Calculated properties

With MS-B86bl, we obtain for InIrBe4 [F-43m] (remark: doubtful: the gap is so narrow that the bands may be crossed or inverted) a computed energy band gap of 0.14 eV.
With HSE06, we obtain for NiIrWV [Pmmm] (remark: without LO-TO splitting) a highest Γ-point phonon frequency of 277 1/cm.